Calculated properties

a regular Si-Si bond near the interface of SiO2 on relaxed Si0.25Ge0.75(001) (0.4 Å into the Si0.25Ge0.75 from interface 1, at a site bonded to 1 Ge + 1 O + 2 Si) was studied in HSE06 (remark: one site in one model; shallow levels aren't counted), where its stable charge state for E_F from E_V to E_C in Si₀.₂₅Ge₀.₇₅ equals 0.00 e.